Calculated properties

Task: estimate the r²SCAN+rVV10 result for an unsupported 6-cation-layer (001) slab cleaved from ferroelectric o-ZrO2 (Pca21) (bulk polarization along c, both surfaces with 1 HCl adsorbed apiece per 27 Å² cell, surface polarity assigned as cleaved) (remark: not checked against measurements; the film left that phase as it relaxed, and what it became depends on the search; sensitive to the arrangement of H).
Answer: vacuum level at the polarization's positive face minus that at its negative face 0.85 eV

Q: What does PBEsol on r²SCAN+rVV10 geometries give for an unsupported 4-cation-layer (001) slab cleaved from ferroelectric o-Hf0.5Zr0.5O2 (Pca21) (P along c, Hf and Zr ordered on alternate planes, 1×2 in-plane supercell, transfer of 1 O²⁻ per 53 Å² from the negative side to the positive side) (remark: not checked against measurements; it may have no barrier to the lower form; only metastable)?
A: The vacuum level at the polarization's positive face minus that at its negative face is -0.24 eV.

Q: What does LDA on r²SCAN+rVV10 geometries give for a (0001)-cut slab of B4 (wurtzite, P63mc) ZnO with 6 cationic layers and vacuum on both sides (2×2 surface unit cell (36 Å²) with 1 each of OH⁻ and H⁺ adsorbed on the positive and negative sides, respectively) (remark: not checked against measurements; unsure, as the film's gap is nearly or fully closed in r2SCAN+rVV10; sensitive to the arrangement of H)?
A: The vacuum level at the polarization's positive face minus that at its negative face is -3.49 eV.

Q: What does r²SCAN on r²SCAN+rVV10 geometries give for an unsupported 8-cation-layer (011) slab cleaved from ferroelectric o-HfO2 (Pca21) (polar along c, 1 × (2 N in place of 3 O) on each face of the 37 Å² cell) (remark: not checked against measurements)?
A: The vacuum level at the polarization's positive face minus that at its negative face is -0.70 eV.